Computed values

[PBEsol] GaAl3P3As (space group Cm), (001) biaxial strain, ε = +1%: calculated bandgap = 1.27 eV